First-principles data

Crystal	Space group	Case	Method	Remark	Result
RuAl	Pm-3m	dissolved K, rich limits set by the pure elements or spontaneous vacancies, ignoring other compounds	optB86b-vdW on r2SCAN geometries	the same calculation in r2SCAN missed its lab check; may not be converged with the cell's size; this route is in doubt	equilibrium activation energy of diffusion by Ru vacancies, from its most stable site (Ru-rich) 3.45 eV; equilibrium activation energy of diffusion by Ru vacancies, from its most stable site (Al-rich) 2.19 eV
pristine Mo(110)	-	ordered monolayer of the sulfonic acid C6H6O3S (R-SO3H → RSO3* + ½ H2, R = phenyl), 4.09 molecules per nm², 2 per cell	rev-vdW-DF2	this kind of calculation missed its lab check; such tilts were far too large	mean tilt of the tails from the surface normal 5.5 degrees
the aqueous cleavage of the Ge-O bond of GeF3-OSi(OH)3 (a cluster model of a silicate of Ge) by HF	-	3 further explicit waters, etchant at 1 mol/L, associative path	LC-ωPBE-D3(BJ)/SMD//B3LYP-D4	this method missed its lab check; the change with temperature is unreliable	log10 of the Eyring rate per bond in s⁻¹ (80 °C, 1 mol/L of etchant) 6.5
SiHF-Si bond along an edge of a ten-atom silicon cage with H caps, as on Si(100), under aqueous peracetic acid/HF oxidation	-	3 further explicit waters, etchant at 1 mol/L, its parts already together, multistep oxidation	ωB97M-V/C-PCM//B3LYP-D4	this method missed its lab check	Gibbs energy barrier at 25 °C (largest rise from the reactants or any minimum reached first) 84.0 kJ/mol; log10 of the Eyring rate per bond in s⁻¹ (25 °C, 1 mol/L of preassociated etchant) -1.9
hexagonal La₂O₃(0001) hydroxylated to 10.0 OH groups/nm²	-	surface O atom (bonded to H and 2 La; donating an H bond to S; 0.1 Å below the adsorbate-free surface's top heavy atom; one of 2 alike) beside reacted H2S (split into SH (on La) and H (on O)), coverage 0.83 per nm²	r2SCAN+rVV10	one of several forms of this termination; the surface is metastable, as it has a lower form; other products may be lower	bond length O-H 0.97 Å; shortest bond length O-La 2.39 Å; longest bond length O-La 2.43 Å; hydrogen-bond length from H to its acceptor (donated to S) 2.41 Å
4H-SiC	P63mc	interstitial Ir, 4H polytype, charge +2, spin 1/2, about Cs symmetry, nucleus: Si with 4 C at 1.87 to 1.88 Å, 3.76 Å from the atom with the most spin	r2SCAN on HSE06 geometries	this charge is never the stable one; sensitive to the k-mesh	net spin on the atom (in its Voronoi cell) 0.022 electrons
interstitial H in amorphous In-Al oxide (In:Al = 2:1)	-	-	HSE06 (relaxed in HSE06)	a learned potential made the glass; not checked against measurements; leaves out levels buried in the valence band; some of its traps are shallow in r2SCAN, and may ionise in a larger cell	standard deviation over sites of the filled Kohn-Sham defect level (charge -1, as a hydroxyl beside two trapped electrons) 0.30 eV
1H-MoS₂ monolayer (free-standing) with one upper-face S replaced by O, plus one P atom	-	at the transition state for passing through	r2SCAN+rVV10	bonds of the sheet break open	height above the sheet's mid-plane 0.42 Å; Bader charge of P 0.32 e; magnetic moment in the PAW sphere of P 0.01 μB; shortest distance from the guest P to the sheet's S 2.03 Å; shortest distance from the guest P to the sheet's Mo 2.23 Å; largest displacement of an atom of the sheet 0.92 Å
wurtzite GaN	P63mc	K on Ga's site, charge -1, spin 1/2, about Cs symmetry, nucleus: N with 4 Ga at 1.93 to 1.96 Å, 2.81 Å from the atom with the most spin, mean of 2 alike	PBEsol on HSE06 geometries	-	isotropic ¹⁴N hyperfine coupling a 3.19 MHz; axial ¹⁴N hyperfine coupling b (A∥ = a + 2b) 2.48 MHz; quadrupole coupling eQVzz/h of ¹⁴N -0.27 MHz; net spin on the atom (in its Voronoi cell) 0.045 electrons
cubic Y₂O₃	-	oxygen-zirconium pair (Oᵢ–Zr_Y), charge 0, spin 1/2, on the Y site with 6 O at a mean 2.28 Å, about C1 symmetry, nucleus: Y with 7 O at 2.23 to 2.52 Å, 2.52 Å from the atom with the most spin	hybrid DFT (HSE06)	this charge is never the stable one	net spin on the atom (in its Voronoi cell) 0.005 electrons; net p spin on the atom (in its PAW sphere) 0.004 electrons; net d spin on the atom (in its PAW sphere) 0.004 electrons; net f spin on the atom (in its PAW sphere) 0.002 electrons
a Si vacancy near the interface of Si2N2O on Si(001)	-	0.9 Å into the Si from interface 2, at a site bonded to 1 N + 1 O + 2 Si, Fermi level at the VBM of Si, against Si	HISS	one site in one model; includes a wider rearrangement of the stack; not checked against measurements	formation energy (charge -2) 5.78 eV
amorphous indium gallium zinc oxide with an atomic ratio of In:Ga:Zn = 1:1:4	-	Zn atom (bonded to 4 O at 1.90 to 2.05 Å), defect-free, quenched sample 6	DFT (r2SCAN)	such values missed their lab check; a learned potential made the glass	quadrupole coupling C_Q of ⁶⁷Zn -24.0 MHz; field-gradient asymmetry η 0.36
hydroxylated cubic bixbyite In₂O₃(111) with 3.4 bridging OH groups per nm²	-	reaction O-H* + Ti(OiPr)4 → O-Ti(OiPr)3* + iPrOH (first ligand exchange), 1.78 nm² cell	HSE06-D3(BJ)//r2SCAN+rVV10	not checked against measurements; a more strongly bound state lies off this path	adsorption energy before reaction (negative if bound) -2.41 eV
interstitial H near the interfaces of the HfO₂/SiO₂ stack on Si(110)	-	1.8 Å into the amorphous SiO2 from interface 1, the upper (110) face of Si against SiO2, bonded to 1 O at charge +1, bonded to 1 Hf + 1 Si at charge -1	DFT (r2SCAN)	one site in one model; one charge is only metastable; the H stays a proton, with its electrons on the stack's own atoms; its depth differs with its charge; the same calculation in HSE06 missed its lab check	transition level above valence band of Si (0/-1) -0.19 eV
I transfer from adsorbed SiF₂I₂ to the Si/Ti-terminated C54-TiSi₂(131) surface (unit cell with a < b < c) to give SiF₂I* and I*	-	-	optB88-vdW//rev-vdW-DF2	the same calculation in rev-vdW-DF2 missed its lab check; it probably has a faster way to split; no saddle, as the path falls straight to the products; a reactant or product has no intact minimum	energy of the proposed path's top relative to the gas-phase reactant -2.35 eV
Mo2C	Pbcn	interstitial S, most stable site, S taken from S2 gas	RPBE on rescaled r2SCAN geometries	not checked against measurements; the lowest interstitial has a host atom off its site, which may take a high barrier to reach; in the undisturbed crystal it would dissolve less, bind to vacancies more strongly and perhaps move faster	solution energy (without zero-point energy) 2.64 eV; solution energy (with zero-point energy from r2SCAN) 2.69 eV